DFT results

orthorhombic BaPdIn2 (Cmcm)
functional: PET-MAD-S 1.6 (machine-learned potential)
cell volume per atom: 28.0 Å³/atom

rhombohedral Sc2MoAl3 (R-3m)
functional: DFT-PBEsol
cell volume per atom: 17.7 Å³/atom

monoclinic ZrNbCN (P21/m)
functional: DFT-PBEsol
cell volume per atom: 11.5 Å³/atom

tetragonal Ga2S2Se (I41md)
functional: DFT-PBEsol
cell volume per atom: 24.4 Å³/atom